| Crystal | Space group | Case | Method | Result |
|---|---|---|---|---|
| Rb2Sn2O3 | P42/nnm | - | TASK | theoretical excess of the least direct gap over the band gap in TASK 0.00 eV |
| CuBe18BSe20 | P-42m | temperature: 300 | r2SCAN | lattice thermal conductivity in its best direction at 300 K by the Boltzmann equation in r2SCAN 43.66 W/(m K); mean lattice thermal conductivity with one isotope of each element at 300 K by the Boltzmann equation in r2SCAN 51.10 W/(m K); share of the heat-carrying phonons' scattering that is by four-phonon collisions at 300 K by the Boltzmann equation in r2SCAN 5.0 %; free path beyond which half of the heat is carried at 300 K by the Boltzmann equation in r2SCAN 210.9 nm; lattice thermal conductivity along a at 300 K by the Boltzmann equation in r2SCAN 43.66 W/(m K); lattice thermal conductivity along b at 300 K by the Boltzmann equation in r2SCAN 43.66 W/(m K) |
| ZnGa4P4S | R3m | - | r²SCAN+rVV10 | energy above competing phases 21 meV/atom; cohesive energy 3.69 eV/atom |
| cubic BaZrO3 | Pm-3m | - | r2SCAN | magnetic moment 0.00 μB per atom |